Calculated properties

## amorphous SiO2 with 4.1 OH per 100 Å² of surface, reaction MoF6 → MoF5* + F* at a full inhibitor layer of bis(dimethylamino)dimethylsilane (bound by SiMe2(NMe2)2 + H* → SiC4H12N* + C2H7N; 2.1 per nm²), 1.45 nm² cell
rev-vdW-DF2//r2SCAN+rVV10 results
remark: not checked against measurements; one patch of a glass that a learned potential made; the slab has a lower form
saddle-point energy relative to the isolated reactants: 1.37 eV
transition-state energy relative to the adsorbed state: 1.97 eV

## MoF4* → MoF3* + F* on Mo(110)
RPBE//rev-vdW-DF2 results
remark: this method puts whole depositions too far uphill
reaction energy relative to isolated adsorbed species, without coadsorbate interactions: -0.23 eV

## gas-phase reaction Hf(CH3)2Cp2 + cyclo[OSiH2OSiH2] → Hf(OSiH2OSiH2(cyclo[CHCHCHCHCH]))(CH3)2Cp, second reactant: a molecular model of a siloxane ring of two Si; surface modeled: silica
ωB97M-V//ωB97X-D3(BJ) results
remark: not checked against measurements
H(TS) − H(separated reactants) at 298 K on the singlet (S = 0) surface: 66.7 kJ/mol

## gaseous Si(CF3)Cl3, name: trichloro(trifluoromethyl)silane
ωB97M-V//ωB97X-D3(BJ) results
electron affinity (adiabatic): 0.85 eV

## reaction TaBr* + H* → Ta* + HBr* on Si-terminated TaSi2(10-12)
RPBE//rev-vdW-DF2 results
remark: the saddle is mainly another motion than the bond's breaking; the top lies below the separated reactants or products
E_act vs. separately adsorbed reactants: 2.64 eV

## fluorinated monoclinic HfO2(001), with 7.6 bridging F per nm², recoil ejection of F from the surface, kick along the outward normal to the F atom, which has 2 F-Hf bonds to the surface and is outermost, 1.06 nm² cell at 0 K
r²SCAN results
remark: not checked against measurements
unrelaxed removal energy of neutral F (all atoms fixed): 7.33 eV

## GaN, P at the N position, net spin 1 μB at charge +1 and 0 μB at charge 0
HSE results
remark: such energies were too low in their lab check
photon energy of vertical emission on electron capture at charge +1, if radiative: 2.63 eV
vertical photoionisation energy for hole release from charge state +1: 0.59 eV

## gas-phase ion-pair formation e⁻ + HiPr-amd → iPr-amd⁺ (rearranged) + H⁻ + e⁻, parent molecule: N,N'-diisopropylacetamidine
B2GP-PLYP-D3(BJ)//ωB97X-D3(BJ) results
remark: not checked against measurements
0 K thermochemical limit for the reaction: 8.97 eV

## OH-covered wurtzite ZnO(0001) with 5.6 bridging OH groups per nm², reaction O-ZnEt* → O-ZnH* + CH2=CH2 (β-hydride elimination; following O-H* + ZnEt2 → O-ZnEt* + C2H6; the grafted Zn is bonded to one O and one OH of the surface), 1.08 nm² cell
rev-vdW-DF2//r2SCAN+rVV10 results
remark: not checked against measurements; the polar slab has an unscreened field
ΔE‡: 1.70 eV
ΔE‡_rev (adsorbed products): 0.64 eV

## amorphous InGaZnO4 generated with a cooling rate of 270 K/ps, H atom (neighbours Zn at 1.83 Å (which has 5 O), Ga at 2.04 Å (4 O); nearest O at 2.30 and 2.33 Å) with the most spin in its sphere at interstitial H (charge 0; as H on metal; nearest metals Zn at 1.8 Å, Ga at 2.0 Å, Zn at 2.7 Å, In at 3.1 Å and Ga at 3.1 Å)
HSE06 on r2SCAN geometries results
remark: a learned potential made the glass; the structure isn't a minimum in HSE06; this form is never the stable one in HSE06
s-orbital spin population in the atom's PAW sphere: 0.282 electrons

## HF2⁻-mediated Si–N bond scission in the SiBN model cluster Si(NH2)3-NHBH2 in water, 3 further explicit waters, etchant at 1 mol/L, associative path
ωB97M-V/C-PCM//B3LYP-D4 results
remark: this method missed its lab check; the change with temperature is unreliable; probably overstates the barrier, as another protonated group would leave first; a lower path may exist; ωB97M-V's Si-N barriers are far below those from measured etch rates
log₁₀(k_TST/s⁻¹) per bond (80 °C, [etchant] = 1 M): -0.5

## the gas-phase abstraction MoO2I2 + SiH3 → MoO2I + SiH3I
collision-limit rate theory on ωB97M-V//ωB97X-D3(BJ) results
remark: not checked against measurements; no saddle was found, and the real rate may be far lower
log10 of an upper limit on the rate constant (cm³ molecule⁻¹ s⁻¹) at 100 °C in the high-pressure limit: -9.4
log10 of an upper limit on the rate constant (cm³ molecule⁻¹ s⁻¹) at 200 °C in the high-pressure limit: -9.3
log10 of an upper limit on the rate constant (cm³ molecule⁻¹ s⁻¹) at 300 °C in the high-pressure limit: -9.3
log10 of an upper limit on the rate constant (cm³ molecule⁻¹ s⁻¹) at 400 °C in the high-pressure limit: -9.3

## cubic Ag [Fm-3m, #225], H at an interstitial site, another low site, H next to 4 Ag, 1.78 Å from the nearest ideal Ag site
PBEsol on rescaled r2SCAN geometries results
remark: not checked against measurements
relative energy E_rel with respect to the site most favoured by r2SCAN (H with 6 neighbouring Ag, no zero-point correction): 0.14 eV

## the reaction Sc(MeCp)2* → Sc(cyclo[C(CH2)CHCHCHCH])(MeCp)* + H* on Al/Sc-terminated Al3Sc(111)
harmonic transition-state theory on rev-vdW-DF2 results
remark: this method missed its lab check on barriers
base-10 logarithm of the forward reaction rate constant in s⁻¹ at 200 °C: 1.8
base-10 logarithm of the forward reaction rate constant in s⁻¹ at 300 °C: 3.8
base-10 logarithm of the forward reaction rate constant in s⁻¹ at 400 °C: 5.2
log10(k_rev/s⁻¹) at 300 °C, per site at unit coverages: 3.9

## O vacancy near the amorphous HfO2/amorphous In2O3 interface, 5.4 Å into the amorphous HfO2 from interface 1, total charge +1, reaction: H in the O vacancy → the vacancy + H on a nearby anion
HSE results
remark: one path at one site in one model; an end point may not be fully relaxed; not checked against measurements
barrier for the forward reaction: 2.34 eV

## aqueous species Co(NH3)5(H2O)²⁺, octahedral, quartet
B3LYP-D4/C-PCM with no outer waters results
O–H bond length for the most positively charged H: 0.970 Å
vibrational zero-point energy: 558.8 kJ/mol
Co coordination number: 6

## non-crystalline In–Ga–Zn oxide with [In]:[Ga]:[Zn] = 3:1:1, In atom (bonded to 5 O; 3.97 Å from the defect) at interstitial H (charge -1; as a hydroxyl; nearest metals Zn at 2.3 Å, Zn at 2.4 Å, Ga at 2.5 Å, Ga at 2.6 Å and In at 2.6 Å)
LAK on r2SCAN geometries results
remark: such values missed their lab check, which had only other elements; a learned potential made the glass; it may ionize in a larger cell; metals trap two of the electrons, and in HSE06 such forms are almost never as stable as charge +1
C_Q (e²qQ/h) of ¹¹⁵In: -105 MHz

## hexagonal HfOsSi [P-62m, #189]
LAK results
remark: not checked against measurements; the lattice has imaginary phonons at 295 K in one or more functionals
specific Sharvin conductance, (0001) plane: 0.812 ×10¹⁵ S/m²
specific Sharvin conductance, (10-10) plane: 0.262 ×10¹⁵ S/m²
specific Sharvin conductance, (11-20) plane: 0.260 ×10¹⁵ S/m²
specific Sharvin conductance, (10-11) plane: 0.708 ×10¹⁵ S/m²
average Sharvin conductance per unit area over all plane orientations: 0.509 ×10¹⁵ S/m²

## gas-phase dissociation Ta(NEt)I3 → TaI3 + NEt
r2SCAN-D4//ωB97X-D3(BJ) results
remark: not checked against measurements; a ground state's spin is unsure
bond cleavage energy at 0 K: 6.17 eV

## amorphous In-Ga-Zn oxide (In:Ga:Zn = 5:1:3), O atom (bonded to 3 In and 1 Zn; 3.47 Å from the defect) at interstitial H (charge +1; as a hydroxyl; nearest metals In at 2.3 Å, In at 2.5 Å, In at 2.6 Å, Ga at 2.6 Å and In at 3.2 Å)
LAK on r2SCAN geometries results
remark: such values missed their lab check; a learned potential made the glass; the sign means little, as η is near 1
NQCC C_Q for ¹⁷O: 1.47 MHz

## an isolated pair of neutral Sc and Mn atoms, lowest electronic state found, relative to the separate atoms
scalar-relativistic Hartree-Fock results
remark: not checked against measurements
E_int at R = 1.8 Å: 5.439 eV
E_int at R = 2 Å: 3.437 eV

## non-crystalline In–Ga–Zn oxide with [In]:[Ga]:[Zn] = 1:2:1, O atom (bonded to 2 Ga and 1 Zn at 1.84 to 1.94 Å) (the higher in coupling of 2 such), defect-free, quenched sample 4
HSE06 on r2SCAN geometries results
remark: such values missed their lab check; a learned potential made the glass
NQCC C_Q for ¹⁷O: 5.62 MHz

## exchange reaction Ga(CH3)3(g) + AlH3(g) → GaH(CH3)2(g) + AlH2(CH3)(g)
collision theory for hard spheres 5 Å across results
remark: not checked against measurements; no saddle was found, and the real rate may be far lower
log10 of an upper limit on the rate constant (cm³ molecule⁻¹ s⁻¹) at 100 °C in the high-pressure limit: -9.3
log10 of an upper limit on the rate constant (cm³ molecule⁻¹ s⁻¹) at 200 °C in the high-pressure limit: -9.3
log10 of an upper limit on the rate constant (cm³ molecule⁻¹ s⁻¹) at 300 °C in the high-pressure limit: -9.3
log10 of an upper limit on the rate constant (cm³ molecule⁻¹ s⁻¹) at 400 °C in the high-pressure limit: -9.2

## gaseous CH3CICH3
ωB97M-V//ωB97X-D3(BJ) results
remark: not checked against measurements
IE_ad: 7.07 eV